{"formula": "low-density a-InGaZnO4 model with ρ = 5.53 g·cm⁻³", "case": "In atom (bonded to 6 O; 3.89 Å from the defect) at an O vacancy (charge +2; the missing O was bonded to 2 In and 1 Zn; nearest metals In at 2.2 Å, In at 2.4 Å, Zn at 2.6 Å, Zn at 3.7 Å and Zn at 3.7 Å)", "xc": "LAK on r2SCAN geometries", "remark": "such values missed their lab check, which had only other elements; a learned potential made the glass", "¹¹⁵In quadrupolar coupling constant C_Q [MHz]": -98}
{"formula": "Si(OMe)4 adsorbed on α-cristobalite SiO2(101) with 4.9 single silanols per nm²", "case": "coverage 0.61 per nm², intact", "xc": "HSE06-D3//r2SCAN+rVV10", "remark": "the same calculation in r2SCAN+rVV10 missed its lab check", "adsorption energy E_ads (negative = exothermic) [eV]": -1.04}